DFT results

At the r2SCAN level, an O atom (bonded to 2 In and 2 Zn at 1.95 to 2.39 Å) in amorphous In-Zn oxide (In:Zn = 1:2) (defect-free, quenched sample 6) (remark: such values missed their lab check; a learned potential made the glass) shows an electric quadrupole coupling constant C_Q of the O-17 nucleus of 2.65 MHz and an asymmetry parameter η of the electric field gradient tensor of 0.70.
At the HSE06 on r2SCAN geometries level, an O atom (bonded to 1 Ga and 3 Zn; 3.06 Å from the defect) at interstitial H (charge -1; as a hydroxyl; nearest metals Ga at 2.3 Å, Zn at 2.4 Å, Zn at 2.7 Å, In at 2.8 Å and Ga at 2.8 Å) in a-InGaZnO (In:Ga:Zn = 1:3:2) (remark: such values missed their lab check; a learned potential made the glass; metals trap two of the electrons, and in HSE06 such forms are almost never as stable as charge +1; includes a lasting rearrangement of the glass) shows an electric quadrupole coupling constant C_Q of the O-17 nucleus of 2.20 MHz.
According to LAK on r2SCAN geometries, an O atom (bonded to 1 Ga and 2 Zn; 3.57 Å from the defect) at an O vacancy (charge +2; the missing O was bonded to 1 Ga and 2 Zn; nearest metals Ga at 1.9 Å, Zn at 2.6 Å, Zn at 3.0 Å, Ga at 3.0 Å and Zn at 3.6 Å) in non-crystalline Ga-Zn oxide of metal composition Ga:Zn = 1:2 (remark: such values missed their lab check; a learned potential made the glass) has an electric quadrupole coupling constant C_Q of the O-17 nucleus of 2.89 MHz.
At the HSE06 on r2SCAN geometries level, an O atom (bonded to 3 Ga; 2.70 Å from the defect) at an O vacancy holding one H (charge -1; as H on metal; the missing O was bonded to 3 Ga; nearest metals Ga at 1.5 Å, Ga at 1.7 Å, Ga at 2.0 Å, Ga at 3.1 Å and Ga at 3.3 Å) in amorphous Ga2O3 (remark: such values missed their lab check; a learned potential made the glass; metals trap two of the electrons) shows an electric quadrupole coupling constant C_Q of the O-17 nucleus of 6.27 MHz.
At the HSE06 on r2SCAN geometries level, an O atom (bonded to 2 In and 1 Ga at 1.83 to 2.13 Å) (the lower in coupling of 2 such) in a-InGaZnO (In:Ga:Zn = 3:2:1) (pristine, quenched model 5) (remark: such values missed their lab check; a learned potential made the glass) shows an electric quadrupole coupling constant C_Q of the O-17 nucleus of 4.82 MHz.
According to r2SCAN, an O atom (bonded to 2 Ga and 1 Zn; 2.82 Å from the defect) at an O vacancy holding one H (charge +1; as H on metal; the missing O was bonded to 1 Ga and 3 Zn; nearest metals Ga at 1.8 Å, Zn at 2.1 Å, Zn at 2.6 Å, Zn at 2.8 Å and Ga at 3.2 Å) in non-crystalline Ga-Zn oxide of metal composition Ga:Zn = 1:5 (remark: such values missed their lab check; a learned potential made the glass) has an electric quadrupole coupling constant C_Q of the O-17 nucleus of 5.01 MHz and an asymmetry parameter η of the electric field gradient tensor of 0.76.
According to r2SCAN, an O atom (bonded to 3 Ga at 1.83 to 1.93 Å) (the higher in coupling of 2 such) in non-crystalline Ga-Zn oxide of metal composition Ga:Zn = 5:1 (pristine, quenched model 8) (remark: such values missed their lab check; a learned potential made the glass) has an electric quadrupole coupling constant C_Q of the O-17 nucleus of 5.60 MHz and an asymmetry parameter η of the electric field gradient tensor of 0.26.
According to HSE06 on r2SCAN geometries, an O atom (bonded to 4 In at 2.05 to 2.20 Å) in amorphous In-Ga-Zn oxide (In:Ga:Zn = 2:1:2) (defect-free, quenched sample 7) (remark: such values missed their lab check; a learned potential made the glass) has an electric quadrupole coupling constant C_Q of the O-17 nucleus of -2.47 MHz.